Task: estimate the rev-vdW-DF2 result for CH<sub>2</sub>C(CH<sub>2</sub>)OH* → CH<sub>2</sub>C(CH<sub>2</sub>)O* + H* on Cu(111) (remark: not checked against measurements).
Answer: reaction energy at infinite separation of the adsorbed species 0.05 eV

Q: What does HSE06//r2SCAN+rVV10 give for the hydroxylated (0001) surface of wurtzite ZnO, bearing 5.6 bridging OH per nm², after uptake of 0.9 HCl per nm² (1.08 nm² surface cell) (remark: a rebuilt layer, which a real surface needn't reach; the polar slab has an unscreened field)?
A: The vacuum potential energy step change from the unmodified surface, relative to the deep-slab potential is 1.39 eV.

Task: estimate the optB88-vdW//r2SCAN+rVV10 result for an inhibitor layer of (diethylamino)trimethylsilane (bound by SiMe3(NEt2) + H* → SiC3H9* + C4H11N) on a-SiO<sub>2</sub> with a surface OH coverage of 4.1 per nm² (1.45 nm² supercell) (remark: r2SCAN+rVV10 missed its lab check on layers' densities and losses; one patch of a glass that a learned potential made; the slab has a lower form).
Answer: saturation coverage, until sites run out or further molecules gain over 0.5 eV less than the first 2.8 molecules per nm²

Q: What does rev-vdW-DF2 give for one Na atom on a substrate-free 1H-TaS<sub>2</sub> single layer with an isolated S vacancy in the upper atomic plane of S (at the transition state for crossing the sheet)?
A: The energy cost of deforming the sheet is 4.06 eV.

Q: What does DFT-r2SCAN give for an O atom (bonded to 1 In, 2 Ga and 1 Zn; 2.87 Å from the defect) at an O vacancy holding one H (charge +1; as H on metal; the missing O was bonded to 2 In, 1 Ga and 1 Zn; nearest metals Ga at 1.6 Å, Zn at 2.0 Å, In at 2.2 Å, In at 2.6 Å and Zn at 3.3 Å) in InGaZnO<sub>4</sub> quenched into the amorphous state at 3 K ps⁻¹ (remark: such values missed their lab check; a learned potential made the glass)?
A: The NQCC C_Q for ¹⁷O is 1.95 MHz and the quadrupolar asymmetry parameter η<sub>Q</sub> is 0.84.

Q: What does r2SCAN+rVV10//rev-vdW-DF2 give for c-[C(CC)CHCHCHCH]* → CHCHCHCHCCC* on Mo(110) (remark: not checked against measurements)?
A: The reaction energy at infinite separation of the adsorbed species is -0.21 eV.

Q: What does HSE06 on r2SCAN geometries give for an In atom (neighbours O at 2.10, 2.10, 2.10 and 2.26 Å; nearest metal Zn at 2.89 Å; 1.81 Å from the defect) with the most spin in its sphere at an O vacancy (charge +1; the missing O was bonded to 1 In and 3 Zn; nearest metals Zn at 1.7 Å, In at 1.8 Å, Zn at 2.2 Å, Zn at 2.7 Å and In at 3.2 Å) in amorphous InZnO_x (In/Zn = 1/2) (remark: a learned potential made the glass; it may ionize in a larger cell; this form is never the stable one in HSE06)?
A: The integrated s spin density within the atom's PAW sphere is 0.077 electrons, the n<sub>p</sub>↑ − n<sub>p</sub>↓ within the atomic PAW sphere is 0.044 electrons and the on-site d spin population (PAW sphere) is 0.011 electrons.

Q: What does r2SCAN on r2SCAN+rVV10 geometries give for the reaction Si-CH3 + HF → Si-F + CH4 of one molecule with one Si-CH3 bond in carbon-doped oxide (SiCOH) with two CH3 for every three Si (amorphous Si<sub>27</sub>C<sub>18</sub>O<sub>45</sub>H<sub>54</sub> model) (attack on Si bonded to 3 O and 1 C, cleaving one typical 1.83 Å bond to C that carries 3 H and 1 Si, at 108°, 111° and 113° to that bond) (remark: not checked against measurements; the glass is a bond-switching model)?
A: The pre-reactive complex energy relative to the separated reactants (free molecule and empty glass) is -0.30 eV.

Q: What does transition-state theory on HSE06-D3(BJ)//r2SCAN+rVV10 with a CCSD(T) cluster correction give for the reaction F* + H* → HF(g) (recombinative desorption) at the two atoms of one dimer (Si-F and Si-H) on H-terminated Si(001)-2×1 (except at the reaction site) (2.36 nm² supercell) (remark: r2SCAN+rVV10 missed its lab check on barriers; the products lie above the transition state; the saddle may be that of another motion)?
A: The log₁₀(k/s⁻¹) for barrier crossing at 400 °C is -8.3, the log₁₀(k/s⁻¹) for barrier crossing at 600 °C is -3.2, the log₁₀(k/s⁻¹) for barrier crossing at 800 °C is 0.1 and the log₁₀(k/s⁻¹) for barrier crossing at 1000 °C is 2.3.

Task: estimate the ωB97M-V//ωB97X-D3(BJ) result for gaseous RuF(NH2)⁺ (cation of: amidofluororuthenium).
Answer: 2S+1 (ground state) 4

Task: estimate the HSE06 ΔSCF result for a Hf atom (bonded to 6 O at 2.04 to 2.24 Å; 2.3 Å from the defect's centre; 3.7 Å into the amorphous HfO2 from the interface) at an O vacancy (charge +1; spin moment 1 μB; 4.1 Å into the amorphous HfO2 from the interface) in a stack of all-amorphous HfO<sub>2</sub>-on-Al<sub>2</sub>O<sub>3</sub> stack (remark: atoms' shifts narrowly missed their lab check; one small model of the interface; the mean of any spin-split line; includes a wider rearrangement of the stack; includes a move of the unpaired electrons, which photoemission may not show; the frozen core made Hf's shifts 21% too large in test molecules).
Answer: defect-induced shift in the Hf 4f binding energy of the same atom -0.70 eV

Q: What does HSE06+D3(BJ) give for an O vacancy near the interface of amorphous HfO2 on monolayer WS2 (1.1 Å into the amorphous HfO2 from interface 1, at a site bonded to 2 Hf) (remark: one site in one model; shallow levels aren't counted; the defect moves or rebonds away from this site; a lower structure may be missing)?
A: The most stable charge state from VBM to CBM of ML WS<sub>2</sub> is 2 e.

Task: estimate the rev-vdW-DF2 result for Si in place of one Mo atom 1.5 Å below the Si-terminated Mo3Si(110) surface (Si relaxes off the site) (remark: this method missed its lab check on pure metals).
Answer: formation energy of substitutional Si on the Mo site (referenced to the elemental solids) 0.42 eV and energy of segregation from the corresponding site 4.1 Å deep to this site (negative if favorable) -0.64 eV

Q: What does scalar-relativistic PBE0 give for an isolated pair of neutral Be and B atoms (lowest electronic state found, relative to the separate atoms) (remark: not checked against measurements)?
A: The energy relative to the separated atoms at R = 0.05 Å is 4340.9 eV, the energy relative to the separated atoms at R = 0.07 Å is 2808.4 eV, the energy relative to the separated atoms at R = 0.1 Å is 1721.8 eV, the energy relative to the separated atoms at R = 0.125 Å is 1246.0 eV, the energy relative to the separated atoms at R = 0.15 Å is 943.6 eV and the energy relative to the separated atoms at R = 0.2 Å is 584.8 eV.

Q: What does r2SCAN + Kubo-Greenwood on PBEsol geometries give for randomly located carbon interstitial defects (C_i) in Ir in Fm-3m (defect-to-lattice-site ratio 12.0:100, frozen ions, orientationally averaged) (remark: not checked against measurements; spin-orbit coupling, which is left out, would probably raise it)?
A: The ρ<sub>res</sub> is 24.6 micro-ohm cm and the residual resistivity per unit defect concentration is 2.0 μΩ cm per % of sites.

Task: estimate the DFT-r2SCAN result for a Zn atom (bonded to 4 O; 3.22 Å from the defect) at interstitial H (charge -1; as H on metal; nearest metals Ga at 1.6 Å, Zn at 1.8 Å, Ga at 2.9 Å, Ga at 3.2 Å and Zn at 3.2 Å) in amorphous GaZnO_x (Ga/Zn = 2/1) (remark: such values missed their lab check; a learned potential made the glass; usually not the lowest form at this charge; includes a lasting rearrangement of the glass).
Answer: QCC C_Q for Zn-67 17.8 MHz and quadrupolar asymmetry parameter η<sub>Q</sub> 0.74

Q: What does CCSD(T)//ωB97X-D3(BJ) give for gaseous WO2 (name: tungsten dioxide) (remark: not checked against measurements)?
A: The ionization energy without geometry relaxation is 8.68 eV, the adiabatic ionization energy is 8.68 eV and the vertical first electron affinity is 1.87 eV.

Task: estimate the DFT (LDA) result for an antiparallel bilayer of MoSe2 in AbA CbC stacking (site letters run upward through the stack, cations lowercase and anions uppercase) (remark: not checked against measurements).
Answer: energy difference ΔE with respect to the AbA BaB stacking order 34.48 meV per unit cell, spacing of the atomic planes bounding the van der Waals gap 3.178 angstrom, interlayer C-mode frequency (rigid-layer approximation) 12.3 cm^-1 and interlayer breathing frequency ω<sub>LB</sub> in the rigid-layer model 25.2 cm^-1

Q: What does harmonic transition-state theory on optB88-vdW//rev-vdW-DF2 give for RhCl(PF3)2(ads) → RhCl(PF3)(ads) + PF3(ads) on Si-covered Rh(111), initial Si coverage 10.2 atoms nm⁻² (cell cross-section 1.57 nm^2) (remark: the same calculation in rev-vdW-DF2 missed its lab check on clean surfaces' barriers; the surface itself rearranges; only an estimate, as no saddle converged; may be too fast, as any rise to the separated fragments isn't counted)?
A: The log10 of the probability of reaction per surface impingement from the gas at 300 °C is 0.0.

Q: What does PBEsol on rescaled r2SCAN geometries give for an unsupported (111) film with a thickness of 1.24 nm, made of NiSi<sub>2</sub> (nickel silicide) in Fm-3m (12-atomic-layer slab, Si-terminated on both sides, unrelaxed spacing of 0.78 Å to the subsurface Ni layer, ordered F adlayer of 8 atoms/nm² on the top surface) (remark: this method missed its lab check on elements' work functions)?
A: The average work function of the top and bottom surfaces is 5.50 eV.

Task: estimate the r2SCAN on HSE06 geometries result for a vacancy–Al defect pair (V<sub>O</sub>–Al<sub>Ti</sub>) in rutile (TiO<sub>2</sub>) (charge 0, spin 1/2, about C1 symmetry, nucleus: Al with 5 O at 1.76 to 1.95 Å, part of the defect, 2.87 Å from the atom with the most spin).
Answer: aluminum-27 nuclear quadrupole coupling eQV_zz/h -8.83 MHz and Voronoi atomic spin population ρ 0.002 electrons

Q: What does RPBE ΔSCF on r2SCAN+rVV10 geometries give for a C atom (bonded to 2 C and O, and to Si of the surface) of intact adsorbed acetylacetone (enol) on bare NiSi(010), in the setting Pnma, whose b is the shortest axis (coverage 0.89 per nm²) (remark: its lab check passed, but had no case like this; the thin slab distorts; the surface is metastable, as it has a lower form)?
A: The binding energy of the C 1s photoemission line (zero at the Fermi level, calibrated using one measured line) is 286.03 eV.

Task: estimate the B2GP-PLYP-D3(BJ)//ωB97X-D3(BJ) result for gaseous Cu(acac)(OH2) (name: (acetylacetonato)(aqua)copper) (remark: not checked against measurements; the double hybrid and the other functionals disagree; a structure keeps a stray imaginary mode).
Answer: adiabatic ionization energy 7.36 eV

Task: estimate the PBE0-D3(BJ) result for the gas-phase reaction Ge(NMe2)4 → GeH(NMe2)3 + MeN=CH2 (remark: not checked against measurements).
Answer: ΔH‡ (298 K), one step 297.5 kJ mol⁻¹ and single-step entropy of activation, ΔS‡, at 298 K and 1 bar 8 J/(mol K)